Simulation summary

Cu2HgSiSeS3 (Cm) was studied in GW (G0W0 from r2SCAN), where its calculated E_g (direct) equals 1.34 eV, its calculated band gap including spin-orbit coupling equals 1.34 eV and its calculated lowest direct bandgap including spin-orbit interaction equals 1.34 eV.